{"formula": "V2Sc", "sg": "I4/mmm, tetragonal", "xc": "DFT (r2SCAN)", "energy of formation [eV/atom]": 0.10}
{"formula": "HfZr3Co4", "sg": "Pmmm", "xc": "DFT (r2SCAN)", "energy of formation [eV/atom]": -0.34}